Ba$_2$BiAsO$_2$Te$_3$ (space group Cm) | r2SCAN meta-GGA | m$_h$* (harmonic average over directions) 0.319 m0
ordered Ga$_{0.8}$Al$_{0.2}$As (space group I$\bar{4}$) | SCAN | m$_h$* (harmonic average over directions) 0.137 m0
magnesium cadmium tin sulfide (MgCd$_2$Sn$_2$S$_5$) (space group R$\bar{3}$m) | r2SCAN meta-GGA | m$_h$* (harmonic average over directions) 0.457 m0 | Voigt–Reuss–Hill shear modulus 32.29 GPa | Young's modulus E in the Hill approximation 84.14 GPa | second-order elastic constant C$_{11}$ 111.7 GPa | second-order elastic constant C$_{12}$ 49.36 GPa
ullmannite-type IrBiS | r2SCAN+D3(BJ)+SOC | m$_h$* (harmonic average over directions) 0.385 m0
K3AsP2 (space group C2/c), -0.8% uniaxial strain along [100] | HSE06 hybrid DFT (remark: doubtful) | m$_h$* (harmonic average over directions) 2.037 m0
LaSH (space group P$\bar{6}$m2), under an applied pressure of 12 GPa | TASK | m$_h$* (harmonic average over directions) 0.423 m0
C$_2$Cl$_4$N$_3$P (space group Cmcm), [001] axis strained uniaxially by -1% | DFT-LDA (remark: doubtful) | m$_h$* (harmonic average over directions) 2.222 m0
Sr$_2$SeI$_2$ (space group P$\bar{3}$m1) | rev-vdW-DF2 | m$_h$* (harmonic average over directions) 0.642 m0 | Voigt–Reuss–Hill shear modulus 9.62 GPa | Young's modulus E in the Hill approximation 24.51 GPa | second-order elastic constant C$_{11}$ 39.39 GPa | second-order elastic constant C$_{12}$ 11.90 GPa
lanthanum lead iodide (La$_2$PbI$_2$) (space group R$\bar{3}$m), (001) in-plane biaxial strain of -0.5% | PBEsol+D3(BJ) (remark: doubtful: the gap is so narrow that the bands may be inverted) | m$_h$* (harmonic average over directions) 0.579 m0
sodium silver rhodium chloride (Na$_2$AgRhCl$_6$) (space group Fm$\bar{3}$m) | GGA-PBEsol | m$_h$* (harmonic average over directions) 2.073 m0
CaB2S4 (space group Cccm) | r2SCAN meta-GGA (remark: doubtful) | m$_h$* (harmonic average over directions) 0.641 m0
strontium zirconium tin oxide (Sr$_2$ZrSnO$_6$) (space group Pmm2) | HSE06 hybrid DFT (remark: doubtful) | m$_h$* (harmonic average over directions) 1.143 m0
Cu$_2$BiSbS$_2$F$_4$ (space group Amm2) | DFT-LDA (remark: doubtful) | m$_h$* (harmonic average over directions) 0.653 m0
SnFBr (space group P2$_1$/m) | TASK | m$_h$* (harmonic average over directions) 0.538 m0
ClF$_5$ (space group Cmc2$_1$) | HSE06+D3 (remark: doubtful: two programs disagree under rev-vdW-DF2) | m$_h$* (harmonic average over directions) 3.074 m0
Cs$_2$SrSnGeS$_4$ (space group Cm) | AM05 | m$_h$* (harmonic average over directions) 0.581 m0
face-centered cubic Ar | r2SCAN+D3(BJ) (remark: doubtful) | m$_h$* (harmonic average over directions) 2.755 m0
potassium thorium selenide (K$_4$ThSe$_4$) (space group C2/m) | r2SCAN meta-GGA (remark: doubtful) | m$_h$* (harmonic average over directions) 1.547 m0
magnesium lead sulfide (MgPb$_3$S$_4$) (space group C2/m), +2% biaxial strain in (001), no Poisson relaxation | AK13 | m$_h$* (harmonic average over directions) 0.367 m0
CsRb2Ag3As2 (space group R-3m), -3% biaxial strain in the (0001) plane | HSE06 hybrid DFT (remark: doubtful) | m$_h$* (harmonic average over directions) 0.686 m0
SiO2 (space group P212121), +1% biaxial strain in the (001) plane | r2SCAN meta-GGA | m$_h$* (harmonic average over directions) 1.758 m0
C$_5$H$_7$N$_{11}$O$_6$ (space group P$\bar{1}$), under an applied pressure of 0.5 GPa | rVV10 (remark: doubtful) | m$_h$* (harmonic average over directions) 4.612 m0
Na2YBiTe4 (space group P2/m) | DFT-LDA (remark: doubtful) | m$_h$* (harmonic average over directions) 0.351 m0
Cd$_6$S$_2$SeTe$_3$ (space group Cm) | WC (remark: doubtful: the gap is so narrow that the bands may be inverted) | m$_h$* (harmonic average over directions) 0.110 m0